Calculated properties

In3P2SBr (Pmn2_1)
functional: r2SCAN+rVV10
net spin moment: 0.00 μ_B/atom

Sn4NiLu (Cmmm)
functional: r2SCAN, for the best-conducting or the mean polarisation
lowest plasmon energy (best-conducting or mean polarization): 14.63 eV

K2NbVO6 (R3m)
functional: HSE06
calculated band-gap energy: 3.45 eV

GaAg2TlTe4 (I-4)
functional: HSE06
calculated smallest valence-to-conduction band separation at the same k-point: 0.61 eV